Simulation summary

Calculations on the etch step (*Ge)GeF3 + HF(g) + NH3(g) → *GeH + GeF4(g) + NH3(g) (HF breaking the last Ge-Ge back bond, with NH3 as the proton's relay; once the site has reacted with 2 HF) on Ge(111), with one H on each top Ge atom (1.25 nm² cell) with r²SCAN+rVV10 (remark: its k-points omit Γ, so the gap may be too wide; may include the relief of strain in an etched pit) yield a slab HOMO energy vs. vacuum after reaction, with any gas-phase product removed of -4.70 eV and a vacuum-referenced energy of the slab's lowest unoccupied state after reaction and desorption of any volatile product of -3.14 eV.
With HSE06, we obtain for a defect pair of the chromium interstitial and an indium substitutional in silicon (ground-state configuration in each charge state) a hydrostatic strain-induced shift in formation energy for charge state q = 0 at ΔV/V = -1.5% of 177 meV, a hydrostatic strain-induced shift in formation energy for charge state q = 0 at ΔV/V = +1.5% of -173 meV, an E_f(ε) − E_f(0) for charge state q = 0, biaxial strain ε = -2% in the (001) plane, most favorable orientation of 288 meV, an E_f(ε) − E_f(0) for charge state q = 0, biaxial strain ε = +2% in the (001) plane, most favorable orientation of -297 meV, a strain-induced shift in formation energy for the lowest-energy defect orientation, uniaxial stress along [110], -1% strain, q = 0 of 57 meV and a strain-induced shift in formation energy for the lowest-energy defect orientation, uniaxial stress along [110], +1% strain, q = 0 of -79 meV.
Calculations on gaseous Cu(CO) (name: carbonylcopper) with binary-encounter-Bethe (BEB) theory on G0W0 levels//ωB97X-D3(BJ) (remark: not checked against measurements) yield a 50 eV total electron ionisation (EI) cross-section of 6.88 Å², a 70 eV total electron ionisation (EI) cross-section of 7.42 Å², a 100 eV total electron ionisation (EI) cross-section of 7.55 Å², a 200 eV total electron ionisation (EI) cross-section of 6.74 Å², a 500 eV total electron ionisation (EI) cross-section of 4.60 Å² and a 1000 eV total electron ionisation (EI) cross-section of 3.02 Å².
With LAK on r²SCAN geometries, we obtain for an O atom (bonded to 4 Zn at 1.89 to 2.02 Å) in a-InZnO (In:Zn = 2:1) (quenched sample no. 3, free of defects) (remark: such values missed their lab check; a learned potential made the glass) a ¹⁷O NMR quadrupolar coupling parameter C_Q of 2.01 MHz.
With r2SCAN, we obtain for a Ga atom (neighbours O at 1.92, 1.93, 2.01 and 2.09 Å; H at 1.55 Å; nearest metal Ga at 2.87 Å; 1.55 Å from the defect) at interstitial H (charge -1; as H on metal; nearest metals Ga at 1.6 Å, Ga at 2.3 Å, Ga at 2.6 Å, Ga at 3.0 Å and Ga at 3.2 Å) in amorphous Ga-Zn oxide (Ga:Zn = 5:1) (remark: such values missed their lab check; a learned potential made the glass; usually not the lowest form at this charge) a ⁷¹Ga quadrupolar coupling constant C_Q of -29.6 MHz and a quadrupolar asymmetry of 0.54.
With DD-PBE0, we obtain for substitutional F at the O site in a-InGaZnO with In:Ga:Zn = 1:1:4 (remark: a learned potential made the glass; not checked against measurements; a lower hop is often missed; one hop doesn't show how mobile it is) a σ(Ea) over sites, lowest single hop of F, q = +1 of 0.66 eV.
Calculations on the aqueous cleavage of the Si-O bond of SiF-O at a corner of the cube Si8O12, whose other corners bear H (a cluster model of SiO2) by HF with H3O⁺ (reactants plus 3 explicit H2O, preformed etchant complex conc. 1 M, associative mechanism) with B3LYP-D4/C-PCM (remark: this method missed its lab check) yield a Gibbs energy change at 25 °C on going from the structure at the foot of the ωB97M-V barrier to the one at its top of 78.7 kJ mol⁻¹.
Calculations on barium replacing molybdenum in 2H-molybdenum disulfide with HSE06 (remark: a charge may not be stable; the carriers may be the host's own; not converged with the cell's size) yield a (-1/-2) thermodynamic transition level below the conduction band edge of 0.16 eV.
With r2SCAN, we obtain for a phosphorus self-interstitial in indium phosphide (charge +3, Td symmetry, local vibrational mode: the highest of 2 found about its light atoms, 3-fold degenerate, in a phonon gap) (remark: further local modes may be missing; may depend on the cell's size and k-points) a mode kinetic energy fraction on the defect P of 0.40, a highest proportion of the mode's vibrational kinetic energy localised on any one of the 3 P neighbours 2.38 Å from the P of the defect of 0.12, a proportion of the vibrational mode's kinetic energy localised on one phosphorus atom 2.37 Å from the defect's phosphorus of 0.08, a mode kinetic energy fraction on the 2nd largest contributor of the 3 P neighbors 2.38 Å from the defect's P of 0.07 and a weight in the mode's kinetic energy distribution (KED) of a single P at 2.38 Å from the defect P, 3rd highest of 3 such atoms of 0.06.
With RPBE, we obtain for a tantalum substitutional in ferrite (iron) (remark: this method missed its lab check) a V_rel of 8.1 Å3, a biaxial strain coefficient of the formation energy, (110) plane, tensile strain positive of -100 meV/% and a strain derivative of the defect formation energy under uniaxial tension along [100] of -27 meV/%.
Calculations on the metal with the most spin at an O vacancy holding one H (charge 0; with one electron trapped on metals) in a-InZnO (In:Zn = 1:5) with HSE06 on r²SCAN geometries (remark: not checked against measurements; a learned potential made the glass; this method's Ga and In couplings were 30 to 70% too small in two measured radicals; the isotropic part lacks core polarization; such forms are almost never the stable ones; most sites may ionize in a larger cell; some sites aren't minima in HSE06; some sites have a separate and much higher structure than the next lower charge's) yield a ¹¹⁵In A_iso, averaged over the 6 sites where that atom is In of 3426 MHz, a minimum ¹¹⁵In a_iso across the 6 sites where that metal is indium of 1189 MHz, an isotropic hyperfine coupling constant (hfcc) of indium-115, maximum for the 6 sites in which that atom is indium of 6745 MHz and a 1σ of the isotropic ¹¹⁵In HFC over 6 sites where that metal is In of 1965 MHz.
With r²SCAN molecular dynamics, we obtain for one impact of a neutral 50 eV Ar atom on bare α-quartz SiO2(0001), closed by siloxane bridges (incident along the normal, on a line that passes 1.66 Å from O at the top and 1.59 Å from O 0.2 Å below the top, slab at 0 K, depths below the host's highest atom, negative above it) (remark: the total energy wasn't well conserved; one trajectory, not a mean) an instantaneous slab kinetic energy (t = 0.8 fs) of 0.00 eV, an instantaneous slab kinetic energy (t = 5 fs) of 0.00 eV, an instantaneous slab kinetic energy (t = 9.2 fs) of 0.01 eV, an instantaneous slab kinetic energy (t = 13.5 fs) of 0.33 eV, an instantaneous slab kinetic energy (t = 18.2 fs) of 2.78 eV and an instantaneous slab kinetic energy (t = 23.3 fs) of 7.01 eV.
Calculations on an ordered monolayer of the thiol C12H23F3S (R-SH → RS* + ½ H2, R = 12,12,12-trifluorododecyl) on adsorbate-free Ni(111) surface (packing density 3.85 molecules/nm², 1 per supercell) with optB88-vdW on rev-vdW-DF2 geometries (remark: this kind of calculation missed its lab check; such changes were mostly too negative; noisy by about 0.05 eV) yield a WF shift vs. uncoated substrate of 0.03 eV.
Calculations on the 48 Ga atoms in amorphous 1:4:1 indium-gallium-zinc oxide (quenched sample no. 8, free of defects) with LAK on r²SCAN geometries (remark: such values missed their lab check; a learned potential made the glass) yield an avg. ⁷¹Ga QCC magnitude (C_Q, all sites) of 16.5 MHz, an average magnitude of C_Q(⁷¹Ga) for the 30 Ga atoms bonded to 4 O of 15.8 MHz, an average magnitude of C_Q(⁷¹Ga) for the 14 Ga atoms bonded to 5 O of 16.1 MHz and an average magnitude of C_Q(⁷¹Ga) for the 4 Ga atoms bonded to 6 O of 23.5 MHz.
With CCSD(T)//ωB97X-D3(BJ), we obtain for the gas-phase ion-pair formation e⁻ + GeF4(PH3) → GeF4⁻ + PH3⁺ + e⁻ (remark: not checked against measurements) a thermodynamic energy threshold E_thr at 0 K of 8.58 eV.
With optB86b-vdW on r²SCAN geometries, we obtain for Ga migration by the interstitial mechanism in NbN [P-6m2] (remark: not checked against measurements) an in-plane migration barrier, (001) plane of 2.16 eV, an upper bound on the migration barrier for three-dimensional diffusion of 3.13 eV and a formation energy of the highest transition state for Ga migration, referenced to bulk Ga of 11.71 eV.
Calculations on diffusion of the pair of substitutional P and a vacancy on Ti sites along the (113) twin boundary in C54 TiSi2 (taking a as the shortest and c as the longest cell axis) with r2SCAN (remark: not checked against measurements; a lower path may exist) yield a migration barrier along [1-10] of 3.62 eV.
With LAK on r²SCAN geometries, we obtain for an O atom (bonded to 1 In, 1 Ga and 1 Zn; 3.10 Å from the defect) at an O vacancy holding one H (charge -1; as H on metal; the missing O was bonded to 1 In, 1 Ga and 1 Zn; nearest metals Zn at 1.7 Å, Ga at 1.7 Å, In at 2.3 Å, In at 2.8 Å and Zn at 3.2 Å) in amorphous 2:1:3 indium-gallium-zinc oxide (remark: such values missed their lab check; a learned potential made the glass; it may ionize in a larger cell; metals trap two of the electrons, and in HSE06 such forms are almost never as stable as charge +1; the sign means little, as η is near 1) a ¹⁷O NMR quadrupolar coupling parameter C_Q of 5.32 MHz.
With r²SCAN+rVV10, we obtain for a free-standing (101) slab of polar orthorhombic (Pca21) HfO2 with 6 cation layers (polarization along c, 1 OH⁻ adsorbed on the positive surface and 1 H⁺ on the negative surface per 36 Å² cell) (remark: not checked against measurements; the bare film is only metastable) a ΔE per surface charge pair added by H2O uptake, vs. the bare slab (negative if favorable) of -3.593 eV.
With PBE0-D3(BJ), we obtain for the gas-phase reaction Al(iPr-amd)I2 → Al(CH3)I2 + CH3CH(CH3)NC(CH3)NCHCH3 (iPr-amd: N,N'-diisopropylacetamidinate) (remark: the same calculation in ωB97M-V missed its lab check on main-group barriers; the saddle lies below the separated products; a bond opens before this saddle, over an unknown barrier) an activation entropy at 298 K and 1 bar (one step) of -17 J/(mol K).
Calculations on the aqueous conversion of [Ce(C10H13N2O8)(H2O)2] (distorted dodecahedral, doublet, ligand bound by 2 amine N and 4 carboxyl O, protonated at carboxyl O) to [Ce(C10H13N2O8)(H2O)] (pentagonal bipyramidal, doublet, ligand bound by 2 amine N and 4 carboxyl O, protonated at carboxyl O) (balanced by liquid water; ligand, in any protonation state: ethylenediaminetetraacetate) with LC-ωPBE-D3(BJ)/SMD//B3LYP-D4 with no outer waters (remark: not checked against measurements) yield a standard Gibbs free energy change at 25 °C of 1.5 kJ mol⁻¹.
Calculations on a metal with a share of the trapped electrons at interstitial H (charge -1; with two electrons trapped on metals) in a-InGaO (In:Ga = 1:2) with LAK ΔSCF on r²SCAN geometries (remark: not checked against measurements; a learned potential made the glass; without the cell's charged background, about 0.2 eV higher per unit of positive charge; some sites aren't minima in HSE06; most sites include a lasting rearrangement of the glass; most sites are probably less stable than at charge +1) yield an avg. ΔBE(Ga 2p) (19 Ga sites, vs. mean Ga BE of the defect-free film) of -0.49 eV, a lower end of the range of Ga 2p binding-energy shifts ΔEb at 19 Ga sites (zero at the Ga mean of the film without defects) of -0.87 eV and a maximum ΔEB(Ga 2p) over 19 Ga-occupied sites, referenced to the mean for Ga in the defect-free film of -0.04 eV.
With r2SCAN, we obtain for O at the Σ17 (530)[001] symmetric tilt boundary in bcc W (preferred segregation site, areal solute density 1/0.88 nm⁻²) a nearest W neighbour distance from the O solute of 2.04 angstrom, a Bader partial charge of the O impurity atom of -1.27 e and an atomic volume of the O solute (Voronoi) of 12.4 Å3.
With ωB97M-V//ωB97X-D3(BJ), we obtain for the reactant complex of the gas-phase oxidative addition Ir(C2H4)Cp + N2H4 → Ir(C2H4)(NH2)2Cp (S = 0) (remark: not checked against measurements) a H(298 K) − ΣH(free reactants, 298 K) of -140.8 kJ mol⁻¹.
With HSE06, we obtain for tetragonal (P42/nmc) Hf0.5Zr0.5O2 with Ba on 6.25% of the cation sites and Nb on 12.5% of the cation sites (stress-free, one quasi-random Hf13Zr13Nb4Ba2O64 cell) (remark: not checked against measurements; the tetragonal cell is distorted, and is tetragonal only on average; the cell is held, and may deform if free) an average high-frequency dielectric constant ε∞ of 4.45.
With PBEsol + non-self-consistent spin-orbit coupling on rescaled r²SCAN geometries, we obtain for an isolated 2.83 nm thick (001) slab of Os2Al3 [I4/mmm, #139] (20 atomic layers thick, Al surface and Os subsurface layers on each side, 1.26 Å apart before relaxation) a density of states at the Fermi level of 0.324 states/(eV atom).
With r2SCAN, we obtain for an O atom (bonded to 3 Ga; 3.84 Å from the defect) at an O vacancy holding one H (charge +1; as H on metal; the missing O was bonded to 3 Ga; nearest metals Ga at 1.7 Å, Ga at 1.9 Å, Ga at 2.3 Å, Ga at 3.0 Å and Ga at 3.7 Å) in amorphous Ga2O3 (remark: not checked against measurements; a learned potential made the glass; without the cell's charged background, about 0.2 eV higher per unit of positive charge; with the core hole its sign may differ) an O 1s binding energy shift without final-state effects, relative to the O average in the defect-free film of 0.28 eV and an initial-state oxygen 1s core-electron binding energy minus that of the same atom without the defect of 0.15 eV.
With rev-vdW-DF2, we obtain for SiCl4 adsorbed on Si-terminated IrSi(011) (axes b < a < c) precovered with 5.1 F per nm² (surface cell area 1.57 nm²) a longest chlorine-silicon bond length in the adsorbate of 2.05 angstrom.
Calculations on a defect pair of calcium replacing aluminum and boron replacing aluminum in aluminum nitride (charge +1, spin 1, about C1 symmetry, nucleus: Al with 4 N at 1.87 to 1.90 Å, 4.31 Å from the atom with the most spin) with r²SCAN on HSE06 geometries (remark: the isotropic part lacks core polarization) yield a ²⁷Al Fermi contact coupling A_iso of -13.5 MHz and a ²⁷Al dipolar hyperfine coupling b (A∥ = a_iso + 2b) of 0.37 MHz.
Calculations on [Ti(C6H4O2)(H2O)4]⁺ dissolved in water (octahedral, doublet, ligand bound by 2 phenolic O; ligand, in any protonation state: catecholate) with B3LYP-D4/C-PCM with no outer waters yield a highest harmonic frequency of 3824 1/cm.
With RPBE + transition-state theory with a kT/h prefactor, we obtain for a regular Si-O bond near the interface of amorphous SiO2 on β-Ga2O3(-201) (1.7 Å into the amorphous SiO2 from interface 1, total charge 0, reaction: Si-O + H2 → Si-H + H-O) (remark: one path at one site in one model; the bonds that change differ from those named; an end point may not be fully relaxed; more than one step, with one saddle converged; the reactants have a lower arrangement; not checked against measurements) a log10 kf (kf in s⁻¹, ZPE-corrected) at 125 °C of -0.4 and a log10 kf (kf in s⁻¹, ZPE-corrected) at 400 °C of 5.3.
With PBEsol ΔSCF on r²SCAN+rVV10 geometries, we obtain for a Cl atom (bonded to Ta; one of 4 alike) of intact adsorbed TaCl5 on TiN(111) with a mixed O/OH termination (O:OH = 2:1) filling all sites of the next N layer (surface concentration Γ = 1.08 nm⁻²) (remark: not checked against measurements; an idealized termination; a bond of the surface opens) a ΔEB(Cl 2p3/2) + Φ(adsorbate-free surface), relative to the average over 5 Cl bonded to Ta in gaseous TaCl5 of -3.52 eV.